DFT results

amorphous InGaZnO4 (cooled at 270 K/ps), O atom (bonded to 1 In, 1 Ga and 1 Zn; 3.90 Å from the defect) at interstitial H (charge -1; as a hydroxyl; nearest metals Zn at 2.6 Å, In at 2.6 Å, In at 2.7 Å, Ga at 3.0 Å and In at 3.4 Å); r2SCAN meta-GGA (remark: such values missed their lab check; a learned potential made the glass; metals trap two of the electrons, and in HSE06 such forms are almost never as stable as charge +1); ¹⁷O quadrupolar coupling constant C_Q 5.04 MHz; η (EFG) 0.38